Calculated properties

| Crystal | Space group | Case | Theory | Result | expt. |
|---|---|---|---|---|---|
| Cd8Li3S12V | P-4, No. 81 | - | DFT (r2SCAN) | ρ_calc 3.94 g/cm3; formation energy with respect to competing phases 34 meV/atom; atomisation energy per atom 3.14 eV atom⁻¹ | - |
| Ba3Li16Te11 | R-3m, No. 166 | - | r²SCAN+rVV10 | ρ_calc 3.94 g/cm3; formation energy with respect to competing phases 12 meV/atom; atomisation energy per atom 3.35 eV atom⁻¹ | - |
| O5Pt2Se | P2_1/m, No. 11 | - | r²SCAN+rVV10 | ρ_calc 9.00 g/cm3; formation energy with respect to competing phases 105 meV/atom; atomisation energy per atom 4.23 eV atom⁻¹ | - |
| BiLaO6Sb | P-1, No. 2 | - | r²SCAN+rVV10 | ρ_calc 7.32 g/cm3; formation energy with respect to competing phases 107 meV/atom; atomisation energy per atom 5.01 eV atom⁻¹ | - |
| Al2ZrS5 | I41/amd | - | r²SCAN+rVV10 | ρ_calc 3.12 g/cm3; formation energy with respect to competing phases 31 meV/atom; atomisation energy per atom 5.04 eV atom⁻¹ | - |
| InGe2As | I-42d | - | DFT (r2SCAN) | ρ_calc 5.33 g/cm3; formation energy with respect to competing phases 227 meV/atom; atomisation energy per atom 3.23 eV atom⁻¹; total density of states (TDOS) at EF 0.00 per eV per atom | - |
| SrCa2In2N4 | Cmmm | - | DFT (r2SCAN) | ρ_calc 4.85 g/cm3; formation energy with respect to competing phases 109 meV/atom; atomisation energy per atom 3.93 eV atom⁻¹ | - |
| Ga2Se5Ta | P6_3/mmc, No. 194 | - | r²SCAN+rVV10 | ρ_calc 6.68 g/cm3; formation energy with respect to competing phases 137 meV/atom; atomisation energy per atom 4.14 eV atom⁻¹; total density of states (TDOS) at EF 0.28 per eV per atom | - |
| W2O5 (tungsten(V) oxide) | Cmcm, No. 63 | - | r²SCAN+U | ρ_calc 6.32 g/cm3; formation energy with respect to competing phases 239 meV/atom | - |
| Ca2FeGaO5 | Ima2, No. 46 | - | DFT (r2SCAN) | ρ_calc 4.30 g/cm3; formation energy with respect to competing phases 0 meV/atom; atomisation energy per atom 5.41 eV atom⁻¹ | - |
| Sr3Cu2O4 | Cmcm | - | DFT (r2SCAN) | ρ_calc 5.62 g/cm3; formation energy with respect to competing phases 34 meV/atom; atomisation energy per atom 4.90 eV atom⁻¹; total density of states (TDOS) at EF 0.08 per eV per atom | - |
| CoFe3Sb4 | P-3m1, No. 164 | - | DFT (r2SCAN) | ρ_calc 8.23 g/cm3; formation energy with respect to competing phases 133 meV/atom; atomisation energy per atom 3.55 eV atom⁻¹; total density of states (TDOS) at EF 0.61 per eV per atom | - |
| V2MoIn | Fm-3m | - | DFT (r2SCAN) | ρ_calc 8.06 g/cm3; formation energy with respect to competing phases 172 meV/atom; atomisation energy per atom 4.28 eV atom⁻¹; total density of states (TDOS) at EF 0.48 per eV per atom | - |
| ilmenite-type CuO3V | R-3, No. 148 | - | r²SCAN+U | ρ_calc 5.47 g/cm3 | - |
| Fe8ScTa2Zr | P3m1, No. 156 | - | DFT (r2SCAN) | ρ_calc 9.27 g/cm3; atomisation energy per atom 5.37 eV atom⁻¹; total density of states (TDOS) at EF 0.587 per eV per atom | - |
| N4Sr4Zr | P2_1/c, No. 14 | treated as non-magnetic | DFT (r2SCAN) | ρ_calc 4.66 g/cm3; atomisation energy per atom 4.69 eV atom⁻¹ | - |
| Cr2Ir3Ti | Cmcm, No. 63 | - | DFT (r2SCAN) | ρ_calc 14.34 g/cm3; atomisation energy per atom 6.00 eV atom⁻¹; total density of states (TDOS) at EF 0.702 per eV per atom | - |
| CCo6Pt2 | Fm-3m, No. 225 | - | DFT (r2SCAN) | ρ_calc 12.45 g/cm3; formation energy with respect to competing phases 165 meV/atom; atomisation energy per atom 5.20 eV atom⁻¹; total density of states (TDOS) at EF 0.73 per eV per atom | - |
| Cu5O4Y | P2/c, No. 13 | - | DFT (r2SCAN) | ρ_calc 5.61 g/cm3; formation energy with respect to competing phases 67 meV/atom; atomisation energy per atom 4.78 eV atom⁻¹ | - |
| Pt2Si3 | Pnma, No. 62 | - | DFT (r2SCAN) | ρ_calc 9.86 g/cm3; atomisation energy per atom 5.36 eV atom⁻¹; total density of states (TDOS) at EF 0.421 per eV per atom | - |
| AlHfMg | P3, No. 143 | - | DFT (r2SCAN) | ρ_calc 6.51 g/cm3; formation energy with respect to competing phases 41 meV/atom; atomisation energy per atom 4.16 eV atom⁻¹; total density of states (TDOS) at EF 0.43 per eV per atom | - |
| Bi2Te5W | R-3m, No. 166 | - | r²SCAN+rVV10 | ρ_calc 8.06 g/cm3; formation energy with respect to competing phases 193 meV/atom; atomisation energy per atom 3.27 eV atom⁻¹; total density of states (TDOS) at EF 0.29 per eV per atom | - |
| NiTi2Te5 | R-3m | - | r²SCAN+rVV10 | ρ_calc 6.40 g/cm3; formation energy with respect to competing phases -5 meV/atom; atomisation energy per atom 4.09 eV atom⁻¹; total density of states (TDOS) at EF 0.42 per eV per atom | - |
| Cu6Sn | P3, No. 143 | - | DFT (r2SCAN) | ρ_calc 8.08 g/cm3; formation energy with respect to competing phases 32 meV/atom; atomisation energy per atom 3.77 eV atom⁻¹; total density of states (TDOS) at EF 0.28 per eV per atom | - |
| Cs2CuMn2Te4Tl | P4_2/nnm, No. 134 | - | r²SCAN+rVV10 | ρ_calc 5.68 g/cm3; formation energy with respect to competing phases 144 meV/atom; atomisation energy per atom 3.14 eV atom⁻¹ | - |
| C3CaZr5 | P-3, No. 147 | - | DFT (r2SCAN) | ρ_calc 4.96 g/cm3; formation energy with respect to competing phases 65 meV/atom; atomisation energy per atom 6.60 eV atom⁻¹; total density of states (TDOS) at EF 0.39 per eV per atom | - |
| LiBe3O(BO3)(CO3) | P1 | - | DFT (r2SCAN) | ρ_calc 2.44 g/cm3; formation energy with respect to competing phases 86 meV/atom; atomisation energy per atom 6.01 eV atom⁻¹ | - |
| GeSiTi | Cmcm, No. 63 | - | DFT (r2SCAN) | ρ_calc 5.40 g/cm3; formation energy with respect to competing phases 57 meV/atom; total density of states (TDOS) at EF 0.23 per eV per atom | - |
| Ga2O3Sn2 | Cmm2, No. 35 | - | r²SCAN+rVV10 | ρ_calc 6.08 g/cm3; formation energy with respect to competing phases 435 meV/atom; atomisation energy per atom 4.18 eV atom⁻¹; total density of states (TDOS) at EF 0.10 per eV per atom | - |
| CuHfO5V | P2_1/c, No. 14 | - | DFT (r2SCAN) | ρ_calc 5.90 g/cm3; formation energy with respect to competing phases 85 meV/atom; atomisation energy per atom 6.19 eV atom⁻¹ | - |
| Ru5Ta4 | P-1, No. 2 | treated as non-magnetic | DFT (r2SCAN) | ρ_calc 14.60 g/cm3; atomisation energy per atom 7.44 eV atom⁻¹; total density of states (TDOS) at EF 0.619 per eV per atom | - |
| BiNbO4 (bismuth orthoniobate) | C2/c, No. 15 | - | DFT (r2SCAN) | ρ_calc 7.69 g/cm3; formation energy with respect to competing phases 18 meV/atom; atomisation energy per atom 5.63 eV atom⁻¹ | BiNbO4 (phase not stated): density = 7.297 g/cm³ (from XRD lattice parameters) |